## CaCdO2 (P4/nmm), (4+4) SL
r2SCAN meta-GGA results
mean atomic volume: 13.4 A^3/atom

## CsRbCu2SSe (Cm), (2+2) SL
AM05 results
remark: doubtful: it includes the strain energy of another functional's geometry
ΔEf: -0.70 eV per atom

## chalcopyrite cadmium silicon arsenide
r2SCAN meta-GGA results
ΔEf: -0.20 eV per atom
experiment: formation enthalpy = -0.193 eV/atom

## CoPdMnNi (R-3m), (4+4) SL
DFT (PBEsol) results
net magnetic moment μ: 0.79 Bohr magnetons per atom

## Zr2TaVN2 (P4mm)
r2SCAN meta-GGA results
theoretical energy gap: 0.00 eV

## ScInNb2O8 (P2), 1 + 1 superlattice
BLYP results
remark: doubtful: it includes the strain energy of another functional's geometry
ΔEf: -2.73 eV per atom

## Nb2Al3Pt3 (Pmmn), (2+2) SL
r2SCAN meta-GGA results
theoretical energy gap: 0.00 eV

## NiZnGa (P42/mmc)
r2SCAN meta-GGA results
mean atomic volume: 14.7 A^3/atom

## cadmium cyanamide (R-3m)
HSE06 hybrid DFT results
remark: doubtful
directionally averaged hole effective mass (harmonic mean): 0.682 m0

## Ni2GaSnAl (P2/c), (2+2) SL
DFT (PBEsol) results
density of states within about 0.4 eV of the Fermi energy: 0.256 states/eV per atom

## 1T-manganese diselenide
mBEEF results
density of states within about 0.4 eV of the Fermi energy: 0.258 states/eV per atom
spin polarisation near the Fermi level: 79.08 %
largest on-site spin moment: 3.474 μ_B
experiment: MnSe2 (cubic, Pa-3): ordered moment = 5 μB (for Mn, 4.2 K)

## BaPd2Ga (R-3m)
r2SCAN meta-GGA results
remark: doubtful
lattice constant c: 16.77 Å

## NiPtZn6 (P4/mmm), (1+1) SL
DFT (PBEsol) results
reflectivity R(λ = 589 nm): 60.05 %
refractive index at a wavelength of 589 nm: 3.274
imaginary part of the refractive index at 589 nm: 3.810
imaginary part of the refractive index at 193 nm: 2.023

## rock salt lead(II) selenide (Fm-3m)
evGW0@r2SCAN results
theoretical energy gap: 0.58 eV
experiment: band gap = 0.27 eV (cubic, 300 K)

## Si2SnGe (P-4m2), (2+2) SL
DFT (PBEsol) results
Debye temperature from elastic constants: 372.5 K

## LaAg2AlIn (I4mm), (3+3) SL
r2SCAN meta-GGA results
density of states within about 0.4 eV of the Fermi energy: 0.584 states/eV per atom

## BaGaBi (P3m1)
DFT (PBEsol) results
mean atomic volume: 32.7 A^3/atom

## TaNbPd2 (Pccm), (2+2) SL
MVS results
density of states within about 0.4 eV of the Fermi energy: 0.678 states/eV per atom

## FeCoNi2 (Pmm2)
PET-OMat-S (machine-learned potential) results
mean atomic volume: 11.0 A^3/atom

## MgZrCo4 (F-43m)
rVV10 results
longitudinal sound velocity vl (polycrystalline): 5.684 km s⁻¹
speed of sound (shear waves, polycrystal): 2.929 km s⁻¹
Debye temperature from elastic constants: 409.6 K

## NaAgCdSeS (P3m1), 1 + 1 superlattice
TPSS results
ΔEf: -0.58 eV per atom

## TiMoMgC (P63mc)
DFT-LDA results
density of states within about 0.4 eV of the Fermi energy: 0.665 states/eV per atom

## Sc4Te2SeS (R3m), 1 + 1 superlattice
r2SCAN meta-GGA results
ΔEf: -1.65 eV per atom

## NbMo2 (P-3m1)
r2SCAN meta-GGA results
mean atomic volume: 16.3 A^3/atom